PBEsol gives a neutral Mo antisite on the Nb site in AlPtMo₃Nb₃ (R3) (32-atom supercell, referenced to the pure elements) a defect formation energy of 0.19 eV. MS0 gives the (100) Ga₂Ni₂Ba surface (I4/mmm) (10.4 Å slab) a work function of 3.15 eV. PBEsol predicts that the (100) Al₃Ir surface (Pnma) (10.6 Å slab) has a density of states within about 0.2 eV of the Fermi level of 0.470 states/eV per atom. r2SCAN predicts that the (101) FeHf₄Si surface (P4/mcc) (4.1 Å slab) has a density of states within about 0.2 eV of the Fermi level of 0.952 states/eV per atom. HSE06 predicts that a neutral vacant Br site (4-fold site) in FeLi₂Br₄ (Cmmm) (28-atom supercell, referenced to the pure elements) (remark: doubtful: it includes the strain energy of another functional's geometry) has a defect formation energy of 3.32 eV. LDA predicts that a freestanding sheet of Mn₂CdBr₆ (C2/m) (2 layers thick) has an ionization potential of 6.10 eV. PBEsol+DMFT predicts that the (100) Nb₂TaGe₂ surface (P4/mbm) (10.2 Å slab) has a largest lasting moment of a d shell in the paramagnet of 0.126 μB, a largest instantaneous moment of a d shell of 1.768 μB and a mass enhancement of the quasiparticles of 1.066. HSE06 predicts that the (010) AlLa₂Si surface (P2₁/m) (12.2 Å slab) has a density of states within about 0.2 eV of the Fermi level of 0.439 states/eV per atom. r2SCAN gives the (100) ordered Ba₀.₅Ca₀.₅ surface (P4/nmm) (14.0 Å slab) a surface energy of 0.41 J/m². DD-RSH-CAM gives a neutral interstitial F atom in BaLiP (P6₃/mmc) (supercell size: 24 atoms) a theoretical widest gap near the Fermi level of 1.409 eV and a theoretical gap between filled and empty levels of 0.000 eV. HISS predicts that Mn₃Cd₂O₈ (C2/m) (remark: not the ground state) has a largest spin moment on one atom of 2.815 μB. HSE06 predicts that the (110) AuY₂Mg surface (P4/mmm) (10.4 Å slab) has a work function of 3.62 eV. EAM (force field) gives the (101̄0) AlNi₅ surface (P6̄2m) (3.7 Å slab) a surface energy of 2.17 J/m². TASK gives Sn₂CdMg₃O₈ (Imm2) a theoretical widest gap near the Fermi level of 3.762 eV and a theoretical gap between filled and empty levels of 3.762 eV. r²SCAN+rVV10 predicts that Fe substituting for Ru in ZnCoRuTa (F4̄3m) (1 out of 8) has a substitution energy of 1.02 eV. vdW-DF-cx predicts that Be2SeTe (I-42d) (remark: doubtful) has a mean electron mass of 0.34 electron masses. PET-OMAD-S (machine-learned potential) predicts that TlPbCsCl₆ (P312) has a shear modulus (Hill average) of 2.81 GPa, a Young's modulus (Hill average) of 7.76 GPa, an elastic constant C11 of 20.91 GPa, an elastic constant C12 of 15.28 GPa, an elastic constant C13 of 8.81 GPa and an elastic constant C33 of 8.86 GPa. AM05 predicts that Ga substituting for Ge in Al₂BaGe₂ (I4/mmm) (1 out of 10) (remark: doubtful: it includes the strain energy of another functional's geometry) has a substitution energy of 0.24 eV. PBEsol gives Co₂TbB₂ (I4/mmm) (remark: not the ground state) a lattice constant a of 3.503 Å, a lattice constant c of 9.193 Å, a density of 8.787 g/cm³, a mean distance to the nearest neighbour of 2.156 Å and a shortest distance between two atoms of 1.990 Å. Experiment gives it a = 3.567, c = 9.489 Å (ThCr2Si2 type). LC-ωPBE gives a neutral interstitial Cu atom in Tl₂ScKI₆ (R3) (supercell size: 30 atoms) a theoretical gap between filled and empty levels of 4.882 eV, a net spin moment of the cell of 1 μB and a largest spin moment on one atom of 0.806 μB. AM05 predicts that NaPoSe₂ (I4₁/amd) has a theoretical band gap of 0.00 eV. HSE06 gives Sb substituting for Bi in Bi₂Ba₅P (P1̄) (1 out of 8) a density of states within about 0.4 eV of the Fermi level of 0.501 states/eV per atom. PBEsol predicts that Au₃AgRb₂Cs₂S₂Se₂ (P1) (remark: doubtful: it relaxed to a cell whose proportions differ from the given one's by over 8%) has a mean electron mass of 0.31 electron masses. PBEsol gives the (112̄0) Bi₂UO₆ surface (P3̄m1) (3.9 Å slab) a surface energy of 0.39 J/m².